DFT results

Formula; Symmetry; Case; Method; Remark; Result; measured
SrAuTeF; P4/nmm; -; DFT (PBEsol); doubtful: the cell is unstable against strain in DFT; "elastic constant C11 99.34 GPa; elastic constant C12 40.23 GPa; elastic constant C13 49.58 GPa; elastic constant C33 58.06 GPa; elastic constant C44 -0.39 GPa"; -
ZnAuNi2; P4/mmm; external pressure of 2.5 GPa; DFT (PBEsol); -; net moment 0.12 μB per atom; -
Kr; Fm-3m; at 3 GPa; HSE06+D3; -; calculated band gap 8.94 eV; Kr (solid) at ambient pressure: band gap = 11.6 eV (direct)
15R-zinc sulfide; -; -; HSE06 hybrid DFT; -; calculated band gap 3.34 eV; ZnS (sphalerite, F-43m): band gap = 3.8 eV (p-type)
Zn4Fe3Mn2; P-3m1; external pressure of 12 GPa; vdW-DF-cx; -; "density of states within about 0.2 eV of the Fermi level 0.669 states/eV per atom; spin polarisation near the Fermi level -17.24 %; largest spin moment on one atom 2.741 μB"; -
MnGaLi2Se4; P2/m; AFM, alternating (100) planes; DFT (PBEsol); -; "density of states within about 0.4 eV of the Fermi level 0.367 states/eV per atom; largest spin moment on one atom 3.414 μB; energy relative to the ferromagnetic start 98.08 meV per Mn atom"; -
PbZrO3; Amm2; -0.75% uniaxial strain along [001]; r2SCAN meta-GGA; -; mean electron mass 0.35 electron masses; -
TaTi5; P-62m; ε_[0001] = -1.2%, uniaxial; EAM (force field); -; volume 17.7 Å³ per atom; -
Pb3Zn2S3Se2; R-3m; -; HSE06 hybrid DFT; -; "onset of strong absorption (10 per μm) 2.008 eV; reflectance at 589 nm 43.89 %; refractive index at 589 nm 4.813; extinction coefficient at 589 nm 0.722; refractive index at 193 nm 1.136; extinction coefficient at 193 nm 1.928"; -
spinel zinc gallate; -; (001) biaxial strain, ε = +0.5%; DFT (PBEsol); -; "energy relative to the unstrained cell 0.309 meV/atom; mean in-plane stress, positive in tension 1.115 GPa"; -
CsBaHgBi; F-43m; -; DFT (PBEsol); -; volume 39.1 Å³ per atom; -
Bi2NiRuTi2; I-42d; -; DFT (PBEsol); -; hole mass (harmonic mean over directions) 0.714 m_e; -
CoFe5; Amm2; -; DFT (PBEsol); doubtful; net moment 0.07 μB per atom; -
Cu4ZnHgGe2S2Se6; Cm; -; SCAN0; -; calculated band gap 1.62 eV; -
SrTe3; P-421m; -; vdW-DF3-opt2; -; volume 32.0 Å³ per atom; -
Be4HgSSe4; R3m; -; r2SCAN meta-GGA; -; mean electron mass 0.31 electron masses; -
Pt5Pd3Cr2; Pm; AFM, alternating (001) planes; HSE06 hybrid DFT; -; net moment 0.04 μB per atom; -
Ta2TiHfSi8; P2; shear strain of +6.75% between the [001] and [010] directions; rev-vdW-DF2; -; calculated band gap 0.00 eV; -
β-PtO2; Pnnm; -; DFT (PBEsol); -; volume 10.7 Å³ per atom; -
BaSbAs2; C2/m; -; SG4; -; volume 28.2 Å³ per atom; -
Rb4K8SbAsBi2; Imm2; external pressure of 2 GPa; DFT (PBEsol); -; volume 38.7 Å³ per atom; -
Zr3Sr2O8; C2/m; -; DFT (PBEsol); -; hole mass (harmonic mean over directions) 2.192 m_e; -
Ca2LuNi7P3; I-4m2; on the lattice of Ca2LuPt7P3; PBEsol+DMFT; -; calculated band gap 0.00 eV; -
In5N3As2; I4/mmm; -; PET-OMAD-S (machine-learned potential); -; lowest optical phonon at the zone centre (negative if imaginary) -100.8 cm⁻¹; -